K4TeSe (P4/mmm)
functional: vdW-DF-cx
average electron effective mass: 0.30 m_e

RbBaHgBi (F4̄3m)
functional: WC
average electron effective mass: 0.16 m_e

Na₃BiSb₂Te₆ (C2/m)
functional: TASK
average electron effective mass: 0.20 m_e

K2LaYO4 (P2/m)
functional: r2SCAN+D3(BJ)
remark: doubtful
average electron effective mass: 0.74 m_e

Cu2TeCl6 (R-3)
functional: r2SCAN+D3(BJ)
average electron effective mass: 0.88 m_e

NaLi2YAs2 (P-3m1)
functional: TASK
average electron effective mass: 0.47 m_e

SrScS₂Cl (C2/m)
functional: r2SCAN+SOC
average electron effective mass: 0.74 m_e

ordered BeSiP₁.₅Sb₀.₅ (C2)
functional: TASK
average electron effective mass: 0.28 m_e

RbLi₂Sb (R3m)
functional: r²SCAN
average electron effective mass: 0.23 m_e

Mg₃BN₃ (P4/mmm)
functional: vdW-DF3-opt1
remark: doubtful: the gap is so narrow that the bands may be inverted
average electron effective mass: 0.25 m_e

CsScSe₂ (P3̄m1)
functional: r²SCAN
average electron effective mass: 0.62 m_e

Cu₂HgCl₃I (P1)
functional: GFN1-xTB (tight binding)
average electron effective mass: 0.31 m_e